LaMnAl6 in P4/mmm, #123, moments aligned ferromagnetically; HSE06; net spin moment: 0.39 μB/atom
cubic SrVO3; LDA (remark: doubtful: it includes the strain energy of another functional's geometry); formation energy: -3.22 eV atom⁻¹
CsPCl6 in F-43m; MS-B86bl; electron effective mass: 1.45 mₑ
LaMnIn5 in P4/mmm, #123, +0.5% biaxial strain parallel to (100); rMS-RPBEl; net spin moment: 0.44 μB/atom
Li3Hg2In3Se8 in P-4, #81; SCAN (remark: doubtful: it includes the strain energy of another functional's geometry); formation energy: -0.80 eV atom⁻¹
YBrClI in P-1, #2; HSE06+D3(BJ); calculated smallest direct gap: 3.590 eV
ordered GaTe0.5Se0.5 in P-6m2, #187; rev-vdW-DF2; formation energy: -0.42 eV atom⁻¹
Sn2CdS3 in I4/mmm, I4/mmm order; PBEsol; average volume per atom: 22.6 Å³/atom
2H-BaNiO3 in P63/mmc, +2% biaxial strain in the (11-20) plane; vdW-DF3-opt2; ΔE vs. the undeformed cell: 6.573 meV/atom; mean in-plane stress σ_∥ (positive = tensile): 4.021 GPa
Pd2Ge in P4/nmm; PBEsol; near-Fermi-level density of states (DOS, window half-width ≈ 0.2 eV): 0.179 states/eV per atom
ordered Sn0.25Ge0.75S in Pmmm, #47, pressurized to 1.5 GPa; WC; near-Fermi-level density of states (DOS, window half-width ≈ 0.2 eV): 0.035 states/eV per atom
C10H8ClNO2S in P-1, #2; r2SCAN (remark: doubtful); hole conductivity effective mass (directional harmonic mean): 5.944 mₑ
Cu2PbTe3 in Imm2, #44, pressurized to 2 GPa; PET-OMat-S (machine-learned potential); average volume per atom: 29.1 Å³/atom
YFe2NiGa4 in R-3m, #166; r2SCAN; density: 7.087 g/cc; nearest-neighbor distance averaged over all atoms: 2.557 Å; a-axis lattice constant: 4.076 Å; avg. NN distance at the Fe site (10 neighbors): 2.644 Å
Sc3N in R-3c; r2SCAN; formation energy: -0.98 eV atom⁻¹
Pt7Ni in Fm-3m, #225, moments aligned ferromagnetically; PBEsol; net spin moment: 0.23 μB/atom
KAlSe2O8 in P-3m1, #164, pressurized to 8 GPa; RS-DDH; calculated bandgap energy: 7.08 eV
CuSe2F in C222_1, #20; PBEsol; formation energy: -0.58 eV atom⁻¹
Mg2RhAl3 in R-3m, #166, pressurized to 10 GPa; r2SCAN; near-Fermi-level density of states (DOS, window half-width ≈ 0.2 eV): 0.287 states/eV per atom
NpS in Fm-3m; PET-OMat-S (machine-learned potential); average volume per atom: 20.8 Å³/atom
CeNi in Cmcm; MACE-MPA-0 (machine-learned potential) (remark: doubtful: it relaxed to a cell whose proportions differ from the given one's by over 8%); formation energy: -0.31 eV atom⁻¹; vs measured: formation enthalpy = -60.6 kJ/mol (CrB type)
CrPtF6 in P-1, #2, ferromagnetic (001) planes stacked antiferromagnetically; r2SCAN (remark: doubtful: the run may have ended in a false, metastable or unconverged electronic or spin state); net spin moment: 0.00 μB/atom
LuClAt2 in R3m, #160; r²SCAN+D3(BJ) (remark: doubtful); electron effective mass: 0.54 mₑ
Fe2IrRh3Pt3 in Cm, +1% biaxial strain in the (010) plane; SevenNet-l3i5 (machine-learned potential) (remark: not the ground state); average volume per atom: 14.4 Å³/atom